| Compound | Space group | Case | Theory | Result |
|---|---|---|---|---|
| BaPt2Al2 | I4/mmm | Pd substituting for Pt, 25% Pd | DFT (PBEsol) | near-Fermi-level density of states (DOS, window half-width ≈ 0.4 eV) 0.519 states/eV per atom |
| Al3Ti8 | C2/m | Ga replacing Al (next to 12 Ti), 1 out of 9 | DFT (r2SCAN) | near-Fermi-level density of states (DOS, window half-width ≈ 0.4 eV) 0.978 states/eV per atom |
| Mg6Sn5Bi | C2/m | - | DFT (PBEsol) | near-Fermi-level density of states (DOS, window half-width ≈ 0.4 eV) 0.419 states/eV per atom |
| CuBSe2 | C2/m | - | DFT (PBEsol) | near-Fermi-level density of states (DOS, window half-width ≈ 0.4 eV) 0.222 states/eV per atom |
| In4PSb3 | R3m | - | DFT (PBEsol) | near-Fermi-level density of states (DOS, window half-width ≈ 0.4 eV) 0.073 states/eV per atom |
| La2Zn3GaGe4 | P-4m2 | - | rMS-RPBEl | near-Fermi-level density of states (DOS, window half-width ≈ 0.4 eV) 0.340 states/eV per atom |
| Zn3Ni2Y | P6/mmm | - | hybrid DFT (HSE06) | near-Fermi-level density of states (DOS, window half-width ≈ 0.4 eV) 0.450 states/eV per atom |
| Ba2In5Al3 | P-4m2 | - | r2SCAN+SOC | near-Fermi-level density of states (DOS, window half-width ≈ 0.4 eV) 0.259 states/eV per atom |
| Zr4TiC4N | Imm2 | - | DFT (PBEsol) | near-Fermi-level density of states (DOS, window half-width ≈ 0.4 eV) 0.189 states/eV per atom; mixing enthalpy with respect to Immm Ti5C4N and Immm Zr5C4N 35.53 meV atom⁻¹ |
| CaPt3P | C2/m | neutral Pt vacancy (12-fold site), 30-atom cell | hybrid DFT (HSE06) | near-Fermi-level density of states (DOS, window half-width ≈ 0.4 eV) 0.289 states/eV per atom |
| GaRh2Hf | P4/mmm | - | r2SCAN+SOC | near-Fermi-level density of states (DOS, window half-width ≈ 0.4 eV) 0.444 states/eV per atom |
| PtAg15 | P-6m2 | - | r2SCAN+SOC | near-Fermi-level density of states (DOS, window half-width ≈ 0.4 eV) 0.290 states/eV per atom |
| PtRhMo | I4mm | - | DFT (r2SCAN) | near-Fermi-level density of states (DOS, window half-width ≈ 0.4 eV) 0.737 states/eV per atom |
| InAu2La3Mg3 | P31m | - | DFT (PBEsol) | near-Fermi-level density of states (DOS, window half-width ≈ 0.4 eV) 0.749 states/eV per atom |
| W3MoSe4Te4 | Pm | Br substituting for Te (site 3 of 4), 25% Br | DFT (LDA) | near-Fermi-level density of states (DOS, window half-width ≈ 0.4 eV) 0.303 states/eV per atom |
| Pd5PtY2 | Pbam | neutral Pt-on-Y antisite defect, supercell of 32 atoms | DFT (PBEsol) | near-Fermi-level density of states (DOS, window half-width ≈ 0.4 eV) 0.697 states/eV per atom |
| Ti3Fe | Cmcm | neutral Ti vacancy (15-fold site), 24-atom cell | r2SCAN+rVV10 | near-Fermi-level density of states (DOS, window half-width ≈ 0.4 eV) 1.134 states/eV per atom |
| CoSi4 | I4/mmm | In replacing Si, 1 out of 20 | DFT (r2SCAN) | near-Fermi-level density of states (DOS, window half-width ≈ 0.4 eV) 0.259 states/eV per atom |
| Al2Ga2N3As | P1 | neutral Al-on-As antisite defect (next to 1 Al and 3 Ga), supercell of 32 atoms | hybrid DFT (HSE06) | near-Fermi-level density of states (DOS, window half-width ≈ 0.4 eV) 0.087 states/eV per atom |
| InPdPtY | F-43m | Zn replacing Pt, 1 out of 8 | TM | near-Fermi-level density of states (DOS, window half-width ≈ 0.4 eV) 0.482 states/eV per atom |
| Ga2Ru2LaB | P4/mmm | Li replacing Ga, 1 out of 8 | hybrid DFT (HSE06) | near-Fermi-level density of states (DOS, window half-width ≈ 0.4 eV) 0.298 states/eV per atom |
| MoTi2C2Si | P3m1 | Ge replacing Si (6-fold site), 1 out of 8 | r2SCAN+SOC | near-Fermi-level density of states (DOS, window half-width ≈ 0.4 eV) 0.392 states/eV per atom |
| Cu4LaCa2Si4 | C2/m | Ag replacing Cu (3-fold site), 1 out of 12 | hybrid DFT (HSE06) | near-Fermi-level density of states (DOS, window half-width ≈ 0.4 eV) 0.353 states/eV per atom |
| Au4Pd2Ti | C2/m | W replacing Ti, 1 out of 4 | MS-PBEl | near-Fermi-level density of states (DOS, window half-width ≈ 0.4 eV) 0.438 states/eV per atom |
| Ag5Al | P4/mmm | neutral Ag vacancy (site 3 of 3), 24-atom cell | r2SCAN+D3(BJ) | near-Fermi-level density of states (DOS, window half-width ≈ 0.4 eV) 0.285 states/eV per atom |
| LaAu5 | P6/mmm | - | MN15-L | near-Fermi-level density of states (DOS, window half-width ≈ 0.4 eV) 0.537 states/eV per atom |
| AgTi3 | P4/nmm | Li replacing Ag, 1 out of 8 | hybrid DFT (HSE06) | near-Fermi-level density of states (DOS, window half-width ≈ 0.4 eV) 0.783 states/eV per atom |
| Ga3ZnRh4La2 | P-4m2 | Ni replacing Zn, 1 out of 4 | r2SCAN+rVV10 | near-Fermi-level density of states (DOS, window half-width ≈ 0.4 eV) 0.511 states/eV per atom |
| InZr2ScN | P4/mmm | neutral Sc-on-Zr antisite defect, supercell of 30 atoms | hybrid DFT (HSE06) | near-Fermi-level density of states (DOS, window half-width ≈ 0.4 eV) 0.485 states/eV per atom |
| WTa15 | Pm-3m | vanadium replacing Ta (site 1 of 4), 1 out of 30 | HSEsol | near-Fermi-level density of states (DOS, window half-width ≈ 0.4 eV) 1.020 states/eV per atom |
| AlGaPdLa | R3m | - | hybrid DFT (HSE06) | near-Fermi-level density of states (DOS, window half-width ≈ 0.4 eV) 0.516 states/eV per atom |
| Sn3In7 | P6_3mc | Mg replacing In (6-fold site), 1 out of 28 | hybrid DFT (HSE06) | near-Fermi-level density of states (DOS, window half-width ≈ 0.4 eV) 0.423 states/eV per atom |